We ran HSEsol on the Lu-Li pair (Lu_Hf–Liᵢ) in monoclinic HfO₂ (most favourable atomic arrangement for each defect charge) (remark: the supercell may bias an open shell's anisotropy; not checked against measurements) and found that its lowest principal value of the defect elastic dipole, q = +1, Fermi energy at the valence-band maximum (expansion positive) is 4.2 eV, its intermediate principal value of the elastic dipole tensor (positive = expansive) for charge state +1, Fermi level at the VBM is 7.4 eV and its largest principal value of the elastic dipole tensor in charge state +1 with the Fermi level at the VBM (positive for lattice expansion) is 15.4 eV.
When the band of the antisymmetric Si-C stretch of CH3 bonded to Si (mixed with the rock of CH3 bonded to Si; one mode per cell) at the reacting site before the step O-SiMe3* + InMe3 → O-InMe2* + SiMe4 (earlier: SiMe3(NMe2) binds at O-H and loses NMe2 as HNMe2) on α-cristobalite SiO2(101) with 4.9 single silanols per nm² (1.6 nm² cell) is calculated with PBEsol (remark: not checked against measurements; less sure, as it couples to atoms that were held; rough, from few k-points), the IIR per cell (in-plane, x + y) is 5.9 km/mol.